Simulation summary

O₂Si≡Si• centre near the SiO<sub>2</sub>/Si(111) interface, 1.4 Å into the amorphous SiO2 from interface 1, total charge 0, reaction: Si• + HCl → Si-Cl + H | RPBE (remark: one path at one site in one model; the released atom ends up bonded, not free; the start was held apart, and is no minimum; the path dips below its start; not checked against measurements) | E<sub>IS</sub> relative to neutral DB + HCl(g): 1.00 eV